First-principles data

1. BaAsO$_{3}$ (Fm$\bar{3}$m, no. 225): vdW-DF2 lowest q = 0 optical phonon frequency ν$_{opt}$ (minus sign if imaginary) -271.3 cm^-1
2. Y$_{2}$Co$_{2}$RhGe (C2/m, no. 12): PBEsol+SOC theoretical bandgap energy 0.00 eV
3. Cd$_{8}$Se$_{5}$Te$_{3}$ (P3m1, no. 156): HISS theoretical bandgap energy 1.25 eV
4. Hf$_{2}$ZrCuN (P4/mmm, no. 123), constrained to the Hf$_{2}$ZrAgN lattice: r²SCAN+SOC theoretical bandgap energy 0.00 eV
5. TaIrCoAl (R3m), -3% biaxial strain in the (110) plane: SCAN0 maximum site-projected spin moment 1.857 μB
6. B$_{2}$NP (P$\bar{4}$m2, no. 115), at a pressure of 8 GPa: LDA theoretical bandgap energy 0.42 eV
7. SnSiC (P-3m1): HSE12s bulk modulus B 111 GPa
8. BeZnGe$_{2}$P$_{2}$As$_{2}$ (P1, no. 1): PBEsol bulk modulus B 79 GPa
9. Cu$_{8}$Co (I4/mmm, no. 139): PBEsol lowest q = 0 optical phonon frequency ν$_{opt}$ (minus sign if imaginary) 153.8 cm^-1
10. CoNi$_{2}$RhAl$_{4}$ (Pmmm, no. 47): HSE06 ΔH$_{f}$ -0.78 eV atom⁻¹
11. BaSrAg$_{2}$S$_{2}$Se (Cm, no. 8): PET-OMat-S (machine-learned potential) polycrystalline shear wave velocity 1.980 km/s, θ$_{D}$ from elastic constants 217.6 K
12. Cu$_{2}$ZnZrSe$_{4}$ (I$\bar{4}$2m, no. 121), applied [001]–[100] shear of +4.5%: r²SCAN mean NN distance 2.440 Å, shortest Zr–neighbor distance in the first coordination shell 2.554 Å, distance from Zr to its farthest first-shell neighbor 2.569 Å
13. Zr$_{4}$C$_{2}$AsSe (P$\bar{6}$m2, no. 187): BEEF-vdW ΔH$_{f}$ -1.11 eV atom⁻¹
14. Ca$_{2}$BiCl (R$\bar{3}$m, no. 166): PET-MAD-S 1.6 (machine-learned potential) bulk modulus B 28 GPa
15. V3NbN4 (Pmm2), on the lattice of Ta3NbN4: r²SCAN theoretical bandgap energy 0.00 eV
16. Hg$_{2}$ZnSe$_{3}$ (Imm2, no. 44): MACE-MPA-0 (machine-learned potential) mean atomic volume 28.3 Å³ per atom